diamond cubic Si (space group Fd-3m), Ge on Si's site next to interstitial Co, charge +1, spin 1, about C2v symmetry, nucleus: Co with 9 Si at 2.42 to 2.75 Å and 1 Ge at 2.77 Å, part of the defect and with the most spin / DD-PBE0 on HSE06 geometries (remark: transition-metal guests' couplings missed their lab check; the orbital term is left out, and may be large) / one-third of the trace of the ⁵⁹Co hyperfine tensor -108 MHz / b(⁵⁹Co) (defined by A∥ = a + 2b) 0.99 MHz